Calculated properties

## antipolar orthorhombic (Pbca) HfO2 with Si on 6.25% of the cation sites, with the dopants filling adjacent cation planes in turn, normal to the polar phase's c axis, stress-free, Hf30Si2O64 cell
GGA-PBEsol results
remark: not checked against measurements
shortest pseudocubic lattice parameter: 4.986 Å
intermediate axis length of the pseudocubic unit cell: 5.042 Å
maximum pseudocubic lattice parameter: 5.232 Å

## monoclinic (P21/c) ZrO2 with Ba on 6.25% of the cation sites and compensating vacancies on 3.12% of the O sites, clamped to the polar phase's (001) plane at +2% biaxial strain, in its own lowest orientation, one quasi-random Zr30Ba2O62 cell
DFT-LDA results
remark: not checked against measurements
shortest pseudocubic lattice parameter: 5.112 Å
intermediate axis length of the pseudocubic unit cell: 5.123 Å
maximum pseudocubic lattice parameter: 5.359 Å

## dual cation-doped m-Hf0.5Zr0.5O2 (P21/c) with Gd on 6.25% and Ce on 3.12% of cation sites and charge-compensating vacancies on 1.56% of O sites, zero stress, one Zr15Hf14Gd2CeO63 special quasirandom structure (SQS)
r²SCAN results
remark: not checked against measurements
shortest pseudocubic lattice parameter: 5.188 Å
intermediate axis length of the pseudocubic unit cell: 5.220 Å
maximum pseudocubic lattice parameter: 5.361 Å

## antipolar orthorhombic (Pbca) Hf0.5Zr0.5O2 with Ga on 6.25% of the cation sites and compensating vacancies on 1.56% of the O sites, clamped to the polar phase's (001) plane at -3% biaxial strain, in its own lowest orientation, one quasi-random Hf15Zr15Ga2O63 cell
r²SCAN results
remark: not checked against measurements
shortest pseudocubic lattice parameter: 4.887 Å
intermediate axis length of the pseudocubic unit cell: 5.106 Å
maximum pseudocubic lattice parameter: 5.275 Å

## P21/c monoclinic phase of HfO2 with Ni dopants at 6.25% of cation sites and charge-neutralizing O vacancies at 3.12% of sites, zero stress, one Hf30Ni2O62 special quasirandom structure (SQS)
GGA-PBEsol results
remark: not checked against measurements
shortest pseudocubic lattice parameter: 5.101 Å
intermediate axis length of the pseudocubic unit cell: 5.153 Å
maximum pseudocubic lattice parameter: 5.275 Å

## antipolar orthorhombic (Pbca) HfO2 with Ce on 12.5% of the cation sites, with the dopants filling adjacent cation planes in turn, normal to the polar phase's a axis, variable-cell relaxation to zero stress, Hf28Ce4O64 supercell
DFT-LDA results
shortest pseudocubic lattice parameter: 5.006 Å
intermediate axis length of the pseudocubic unit cell: 5.046 Å
maximum pseudocubic lattice parameter: 5.220 Å

## P21/c monoclinic phase of HfO2 with Mg dopants at 3.12% of cation sites and charge-neutralizing O vacancies at 1.56% of sites, in-plane lattice fixed to the polar phase's (111) plane at +3% biaxial strain, most stable orientation of this phase, one Hf31MgO63 special quasirandom structure
r²SCAN results
remark: not checked against measurements
shortest pseudocubic lattice parameter: 4.978 Å
intermediate axis length of the pseudocubic unit cell: 5.143 Å
maximum pseudocubic lattice parameter: 5.326 Å

## calcium and niobium co-doped ZrO2, monoclinic P21/c polymorph, 3.12% and 6.25% of cation sites respectively, zero stress, one Zr29Nb2CaO64 special quasirandom structure (SQS)
GGA-PBEsol results
remark: not checked against measurements
shortest pseudocubic lattice parameter: 5.124 Å
intermediate axis length of the pseudocubic unit cell: 5.208 Å
maximum pseudocubic lattice parameter: 5.292 Å

## antipolar orthorhombic (Pbca) Hf0.5Zr0.5O2 with La on 6.25% of the cation sites and compensating vacancies on 1.56% of the O sites, clamped to the polar phase's (111) plane at +2% biaxial strain, in its own lowest orientation, one quasi-random Hf15Zr15La2O63 cell
r²SCAN results
remark: not checked against measurements
shortest pseudocubic lattice parameter: 5.126 Å
intermediate axis length of the pseudocubic unit cell: 5.145 Å
maximum pseudocubic lattice parameter: 5.317 Å

## Fe-doped tetragonal (P42/nmc) Hf0.5Zr0.5O2 with Fe on 18.8% of cation sites and compensating vacancies on 4.69% of O sites, zero stress, one Hf13Zr13Fe6O61 special quasirandom structure (SQS)
HSE results
remark: not checked against measurements; the tetragonal cell is distorted, and is tetragonal only on average
shortest pseudocubic lattice parameter: 5.057 Å
intermediate axis length of the pseudocubic unit cell: 5.089 Å
maximum pseudocubic lattice parameter: 5.144 Å

## tetragonal P42/nmc Hf0.5Zr0.5O2 with In and Ta substituting 3.12% and 3.12% of the cations, respectively, zero stress, one Hf15Zr15InTaO64 special quasirandom structure (SQS)
r²SCAN+rVV10 results
remark: not checked against measurements
shortest pseudocubic lattice parameter: 5.064 Å
intermediate axis length of the pseudocubic unit cell: 5.065 Å
maximum pseudocubic lattice parameter: 5.200 Å

## P42/nmc Hf0.5Zr0.5O2 containing 6.25 cation% Gd, 3.12 cation% Ti and compensating vacancies on 1.56% of O sites, zero stress, one Zr15Hf14Gd2TiO63 special quasirandom structure (SQS)
DFT-LDA results
remark: not checked against measurements
shortest pseudocubic lattice parameter: 5.039 Å
intermediate axis length of the pseudocubic unit cell: 5.039 Å
maximum pseudocubic lattice parameter: 5.092 Å

## dual cation-doped m-Hf0.5Zr0.5O2 (P21/c) with Ga on 3.12% and Sc on 3.12% of cation sites and charge-compensating vacancies on 1.56% of O sites, zero stress, one Hf15Zr15GaScO63 special quasirandom structure (SQS)
r²SCAN results
remark: not checked against measurements
shortest pseudocubic lattice parameter: 5.137 Å
intermediate axis length of the pseudocubic unit cell: 5.188 Å
maximum pseudocubic lattice parameter: 5.300 Å

## tetragonal (P42/nmc) ZrO2 doped with 6.25 at.% Ce (cation basis), in-plane lattice fixed to the polar phase's (111) plane at -2% biaxial strain, most stable orientation of this phase, one Zr30Ce2O64 special quasirandom structure
r²SCAN+rVV10 results
remark: not checked against measurements
shortest pseudocubic lattice parameter: 5.085 Å
intermediate axis length of the pseudocubic unit cell: 5.090 Å
maximum pseudocubic lattice parameter: 5.222 Å

## Ca-doped tetragonal (P42/nmc) Hf0.25Zr0.75O2 with Ca on 3.12% of cation sites and compensating vacancies on 1.56% of O sites, zero stress, one Zr24Hf7CaO63 special quasirandom structure (SQS)
DFT-LDA results
remark: not checked against measurements
shortest pseudocubic lattice parameter: 5.033 Å
intermediate axis length of the pseudocubic unit cell: 5.034 Å
maximum pseudocubic lattice parameter: 5.101 Å

## polar orthorhombic (Pca21) HfO2 with Ti on 6.25% of the cation sites, clamped to the polar phase's (001) plane at +3% biaxial strain, in its own lowest orientation, one quasi-random Hf30Ti2O64 cell
DFT-LDA results
remark: not checked against measurements
shortest pseudocubic lattice parameter: 4.871 Å
intermediate axis length of the pseudocubic unit cell: 5.107 Å
maximum pseudocubic lattice parameter: 5.325 Å